Compound & Space group & Case & Theory & Remark & Substitution energy [eV] \\
\hline
TaIrO₄ & Pmn2₁, orthorhombic & La_Ta center, substituted fraction x = 1/4 & DFT (PBEsol) & - & -1.78 \\
In₃NP₂ & Pm, monoclinic & C_N center (site 2 of 2), substituted fraction x = 1/4 & DFT (PBEsol) & - & 2.23 \\
GeSi5N8 & Pm & C substituting for N (site 3 of 8), 1 in 16 & DFT (PBEsol) & - & 3.57 \\
Pb₂NbTiO₆ & P4/mmm, tetragonal & Ta_Ti center, substituted fraction x = 1/4 & DFT-LDA & doubtful & 1.12 \\
laitakarite (Bi₄Se₃) & R3̄m, rhombohedral & S_Se center (3-fold site), substituted fraction x = 1/12 & PET-MAD-S 1.6+D3(BJ) (machine-learned potential) & - & -0.02 \\
TaWC & P3m1, trigonal & O_C center, substituted fraction x = 1/9 & r2SCAN meta-GGA & - & 0.01 \\
GeSb₂Se₂Te₂ & R3m, rhombohedral & Pb_Sb center (next to 6 Se), substituted fraction x = 1/8 & DFT-LDA & doubtful: it includes the strain energy of another functional's geometry & -0.57 \\
ordered Si₀.₅Ge₀.₅ & P3̄m1, trigonal & Ga_Si center, substituted fraction x = 1/18 & PET-OMat-S (machine-learned potential) & - & 0.13 \\
ordered CoGe₀.₁₂₅Si₀.₈₇₅ & R3, rhombohedral & Au_Co center (site 4 of 4), substituted fraction x = 1/16 & DFT (PBEsol) & - & 2.65 \\
stishovite (SiO₂) & P4₂/mnm, tetragonal & Sb_Si center, substituted fraction x = 1/8 & DFT (PBE) & doubtful & 7.44 \\
Ge3As4 & P31c & S substituting for As (site 2 of 4), 1 in 16 & DFT (PBEsol) & - & -0.13 \\
polar orthorhombic HfO₂ & Pca2₁, orthorhombic & Nb_Hf center, substituted fraction x = 1/8 & r2SCAN meta-GGA & doubtful: it includes the strain energy of another functional's geometry & 3.54 \\
Ti₆CN₅ & P1̄, triclinic & O_N center (site 1 of 3), substituted fraction x = 1/10 & DFT (PBEsol) & - & -1.54 \\
HfSTe & P3m1, trigonal & I_S center, substituted fraction x = 1/9 & optB88-vdW & doubtful: it includes the strain energy of another functional's geometry & 1.19 \\
ordered W₀.₅Mo₀.₅Te₀.₅Se₁.₅ & P1, triclinic & As_Se center (site 3 of 6), substituted fraction x = 1/12 & optB88-vdW & - & 1.38 \\
Cu₃Sn & P6₃/mmc, hexagonal & Zn_Sn center, substituted fraction x = 1/6 & DFT-LDA & doubtful: it includes the strain energy of another functional's geometry & -0.04 \\
Sc₃InGa₂N₆ & Cm, monoclinic & C_N center (next to 1 Ga and 5 Sc), substituted fraction x = 1/12 & r²SCAN+rVV10 & - & 4.12 \\
Ca₃NSb & Pm3̄m, cubic & S_Sb center, substituted fraction x = 1/7 & SevenNet-l3i5 (machine-learned potential) & - & -0.44 \\
ordered In₀.₅Al₀.₅P₀.₅Sb₀.₅ & Pmm2, orthorhombic & Ge_P center, substituted fraction x = 1/8 & DFT (PBE) & doubtful: it includes the strain energy of another functional's geometry & 1.11 \\
2H-WS₂ & P6₃/mmc, hexagonal & As_S center, substituted fraction x = 1/16 & PW91 & doubtful: it includes the strain energy of another functional's geometry & 2.03 \\
NaMgAs & P4/nmm, tetragonal & S_As center, substituted fraction x = 1/8 & DFT (PBE) & - & -0.17 \\
fcc Cu & - & Zn_Cu center, substituted fraction x = 1/27 & r2SCAN meta-GGA & - & -0.18 \\
Y₂InN₃ & I4/mmm, tetragonal & Cd_In center, substituted fraction x = 1/5 & DFT (PBEsol) & - & 1.32 \\
TaSn₂S₅Se & P3m1, trigonal & Br_S center (site 4 of 5), substituted fraction x = 1/20 & PBE+D3(BJ) & - & -0.12 \\
InGaAl2N4 & P3m1 & Y substituting for In, 1 in 4 & DFT-LDA & doubtful: it includes the strain energy of another functional's geometry & -2.68 \\
Sn2CdSeTe2 & P3m1 & As substituting for Se, 1 in 4 & DFT (PBE) & doubtful: it includes the strain energy of another functional's geometry & 1.09 \\
TiTaSi4 & C2 & Sb substituting for Si (site 1 of 4), 1 in 20 & r²SCAN+SOC & doubtful: it includes the strain energy of another functional's geometry & 2.32 \\
ordered Zr₀.₅Ti₀.₅Si & Pmn2₁, orthorhombic & Hf_Ti center, substituted fraction x = 1/8 & PET-OMat-S (machine-learned potential) & - & -0.06 \\
Zr2NbCN2 & Imm2 & Cl substituting for N (site 2 of 2), 1 in 10 & SevenNet-l3i5 (machine-learned potential) & - & 2.34 \\
2H-SnS₂ & P3̄m1, trigonal & Al_Sn center, doped at 1 in 18, biaxially strained by -1.6% in the (0001) plane & vdW-DF-C09 & doubtful: it includes the strain energy of another functional's geometry & -0.86 \\
Zr₂CN & P4/mmm, tetragonal & B_N center, substituted fraction x = 1/8 & MACE-MPA-0 (machine-learned potential) & - & 2.96 \\
nitratine (NaNO₃) & R3̄c, rhombohedral & Si_N center, substituted fraction x = 1/6 & r2SCAN meta-GGA & - & -3.84 \\